When rhombohedral PdAu8Al6 (R-3) is calculated with DFT (r2SCAN), the nearest neighbours (Au–Al) is 2.57 Å and the nearest neighbours (Pd–Al) is 2.66 Å.

We ran DFT (r2SCAN) on tetragonal Nb4CoNi (P4/mcc) and found that its nearest neighbours (Co–Co) is 2.46 Å, its nearest neighbours (Ni–Ni) is 2.46 Å and its nearest neighbours (Nb–Co) is 2.60 Å.

When Zr2PtGa2 (C2/m) is calculated with DFT (r2SCAN), the nearest neighbours (Pt–Ga) is 2.49 Å and the nearest neighbours (Zr–Ga) is 2.82 Å.

When orthorhombic La2RhIrGe4 (Amm2) is calculated with DFT (r2SCAN), the nearest neighbours (Ir–Ge) is 2.41 Å, the nearest neighbours (Rh–Ge) is 2.41 Å and the nearest neighbours (La–Ge) is 3.27 Å.

We ran r²SCAN+rVV10 on tetragonal nickel monotelluride (P4/nmm) and found that its nearest neighbours (Ni–Te) is 2.50 Å.

We ran r²SCAN+U on trigonal Ra3Bi2FeO9 (P-3m1) and found that its nearest neighbours (Fe–O) is 2.05 Å, its nearest neighbours (Bi–O) is 2.16 Å and its nearest neighbours (Ra–O) is 2.99 Å.

We ran DFT (r2SCAN) on scheelite LiEuF4 and found that its nearest neighbours (Li–F) is 1.90 Å and its nearest neighbours (Eu–F) is 2.30 Å.

We ran r²SCAN+rVV10 on cubic NaTl2RuCl6 (Fm-3m) and found that its nearest neighbours (Ru–Cl) is 2.35 Å, its nearest neighbours (Na–Cl) is 2.64 Å and its nearest neighbours (Tl–Cl) is 3.53 Å.